Calculated properties

We ran TPSS on tetragonal In₅RhHf (No. 123) (at p = 2 GPa) and found that its DOS within ~0.2 eV of EF is 0.413 states/eV per atom.

When InAlS2 (R-3m) is calculated with PBEsol, the DOS within ~0.2 eV of EF is 0.096 states/eV per atom, the Hill shear modulus is 25.97 GPa, the E_Hill is 68.56 GPa, the elastic constant C11 is 118.9 GPa, the elastic constant C12 is 37.18 GPa and the elastic constant C13 is 34.39 GPa.

When tetragonal Pt₆HfCr (No. 123) is calculated with r²SCAN, the DOS within ~0.2 eV of EF is 0.850 states/eV per atom, the spin polarization ratio near the Fermi energy is 36.32 % and the maximum atom-resolved spin moment is 3.447 μB.

We ran r2SCAN+rVV10 on trigonal NiCoPt (No. 156) and found that its DOS within ~0.2 eV of EF is 0.980 states/eV per atom, its spin polarization ratio near the Fermi energy is -65.97 % and its maximum atom-resolved spin moment is 2.112 μB.

When monoclinic Al₄CoHf₂ (No. 8) is calculated with PBEsol, the DOS within ~0.2 eV of EF is 0.641 states/eV per atom.

When rhombohedral Zr₄N₃ (No. 160) ((0001) in-plane biaxial strain of -1.6%) is calculated with r²SCAN (remark: doubtful: the average over energy may be far from the value at the Fermi level itself, and can even change the other way), the DOS within ~0.2 eV of EF is 0.614 states/eV per atom.

We ran MGGAC on rhombohedral SnSi₈C (No. 160) and found that its DOS within ~0.2 eV of EF is 0.093 states/eV per atom.

We ran r²SCAN on tetragonal titanium digermanide (TiGe₂) (No. 139) and found that its DOS within ~0.2 eV of EF is 0.871 states/eV per atom and its Fermi velocity averaged over the Fermi surface is 4.572 10⁵ m/s.